| Compound | System | Theory | Remark | Quadrupole coupling C_Q of ¹⁷O [MHz] |
|---|---|---|---|---|
| amorphous InGaZnO4 | O atom (bonded to 2 Ga and 2 Zn; 3.86 Å from the defect) at an O vacancy holding one H (charge +1; as H on metal; the missing O was bonded to 1 In, 2 Ga and 1 Zn; nearest metals Ga at 1.8 Å, Zn at 2.1 Å, In at 2.3 Å, Ga at 2.3 Å and Ga at 3.4 Å) | LAK on r2SCAN geometries | such values missed their lab check; a learned potential made the glass | -3.53 |